Q: What does HSE06, with the vacuum from r2SCAN+rVV10 give for the (101) surface of SrS3 in P-421m?
A: The ionisation energy by HSE06 at the most stable face is 5.37 eV and the electron affinity by HSE06 is 2.81 eV.

Q: What does r2SCAN meta-GGA give for He in an interstitial position in clinoenstatite (magnesium metasilicate) in P2_1/c?
A: The binding energy of one added He atom is -1.04 eV, the volume that one added He atom takes up is 5.2 Å³ and the change of the cell's net moment with one He atom added is 0.00 μB.

Task: estimate the r2SCAN+rVV10 result for Li4K2O3 in I4/mmm.
Answer: energy of formation -1.71 eV/atom

Task: estimate the r2SCAN+rVV10 result for the (100) surface of BaPtBe in Cmce.
Answer: surface energy 0.54 J/m2

Task: estimate the r2SCAN meta-GGA result for Cu2SiSe3 in Cc.
Answer: energy of formation -0.35 eV/atom

Q: What does a learned potential, on a structure that the potential relaxed and DFT didn't give for Al3Na3P4O16 in P-1?
A: The volume by a learned potential, on a structure that it relaxed and DFT didn't is 10.72 Å³ per atom, the formation energy by a learned potential, on a structure that it relaxed and DFT didn't is -2.845 eV per atom and the energy above rivals by a learned potential, on a structure that it relaxed and DFT didn't is 48 meV per atom.

Task: estimate the HSE06 hybrid DFT result for ZnP2H2 in C2.
Answer: theoretical band gap 2.43 eV

Task: estimate the VASP (r2SCAN) result for Si with 3×10¹³ cm⁻³ Ga at +0.1% strain (remark: the next with an even envelope).
Answer: splitting to the next level 6.77 meV